MnPt2Ga (Fm-3m) was studied in PBEsol, where its mean density of states in a window of roughly ±0.2 eV centred on E_F equals 0.517 states/eV per atom, its average band velocity magnitude at E_F equals 6.028 10⁵ m/s, its DOS spin polarization near E_F equals -18.07 % and its maximum atom-resolved spin moment equals 3.736 μB. Within r²SCAN, LaGaSi (C2/m) is found to have a mean density of states in a window of roughly ±0.2 eV centred on E_F of 0.406 states/eV per atom, an intraband plasma frequency ω_p (isotropic average) of 2.897 eV and a direction-averaged ρλ of 29.40 10⁻¹⁶ Ω m². Sr2Co2OSe2F2 (I4/mmm) (at 12 GPa) was studied in r²SCAN-L (remark: doubtful), where its mean density of states in a window of roughly ±0.2 eV centred on E_F equals 0.282 states/eV per atom. Al2In (Pmmn) (on the lattice of Mg2In) was studied in r²SCAN+rVV10, where its mean density of states in a window of roughly ±0.2 eV centred on E_F equals 0.458 states/eV per atom.